Simulation summary

[r2SCAN+rVV10] calcite-type CoCO3: magnetization M = 0.00 μB/atom
[r2SCAN meta-GGA] Mn2NaRbP2 (P4mm): magnetization M = 0.00 μB/atom
[r2SCAN meta-GGA] BiNi2Lu (F-43m): magnetization M = 0.00 μB/atom
[r2SCAN meta-GGA] Cu4La2Ba2O9 (P4mm): magnetization M = 0.00 μB/atom
[r2SCAN meta-GGA] BaC2 (P4/mmm): magnetization M = 0.00 μB/atom
[r2SCAN meta-GGA] Mg15Ca2Li2 (R-3m): magnetization M = 0.00 μB/atom
[r2SCAN meta-GGA] CoFeMnGe2 (Pmma): magnetization M = 1.40 μB/atom
[r2SCAN+rVV10] Tc3Nb3Cs2Se6 (P-6): magnetization M = 0.00 μB/atom
[r2SCAN meta-GGA] Pt2FeTi (P4/mmm): magnetization M = 0.49 μB/atom
[r2SCAN meta-GGA] Li3SbS3 (R3c): magnetization M = 0.00 μB/atom
[r2SCAN+D4] C5H8O4Se3 (P1): magnetization M = 0.00 μB/atom
[r2SCAN meta-GGA] Ca(O2)2 (C2): magnetization M = 0.00 μB/atom
[DFT (PBE)] Zr2SiOS2 (P4/nmm): magnetization M = 0.00 μB/atom
[r2SCAN meta-GGA] AlMgLi2 (Fm-3m): magnetization M = 0.00 μB/atom
[r2SCAN+U] VIrO4 (Cmcm): magnetization M = 0.00 μB/atom
[r2SCAN meta-GGA] KCsS (P4/nmm): magnetization M = 0.00 μB/atom
[r2SCAN meta-GGA] C14 Fe2Zr (P63/mmc): magnetization M = 1.22 μB/atom [measured: Fe2Zr (C15, Fd-3m): saturation moment per atom 1.07 μB]
[r2SCAN meta-GGA] B-type Dy2O3 (remark: 4f moments left out): magnetization M = 0.00 μB/atom
[r2SCAN meta-GGA] VLuO3 (Cc) (remark: the magnetic order is undecided): magnetization M = 0.40 μB/atom
[r2SCAN meta-GGA] SnTi2Mg (Fm-3m): magnetization M = 0.00 μB/atom
[r2SCAN+rVV10] Mn2F7 (C2): magnetization M = 0.00 μB/atom
[r2SCAN meta-GGA] Mn2NaSbTe (I4mm): magnetization M = 0.00 μB/atom
[r2SCAN meta-GGA] Mg3BO6H3 (P63/m): magnetization M = 0.00 μB/atom
[r2SCAN meta-GGA] Cu3Au-type InPt3: magnetization M = 0.00 μB/atom
[r2SCAN+rVV10] Ga2MgSe4 (I-4): magnetization M = 0.00 μB/atom
[r2SCAN+U] MoScTl2F6 (Fm-3m) (remark: the magnetic order is undecided): magnetization M = 0.00 μB/atom
[r2SCAN+rVV10] TiCrCs2N4 (F-43m): magnetization M = 0.00 μB/atom
[r2SCAN meta-GGA] AlCo6B6 (Cmmm): magnetization M = 0.00 μB/atom
[r2SCAN+U] MoCrO4 (Pnc2): magnetization M = 0.67 μB/atom
[DFT (PBE)] Al5Ga4Am3 (P4/mmm): magnetization M = 0.00 μB/atom
[r2SCAN meta-GGA] YOsSi (Pnma): magnetization M = 0.00 μB/atom
[r2SCAN meta-GGA] Cs2S (Pbca): magnetization M = 0.00 μB/atom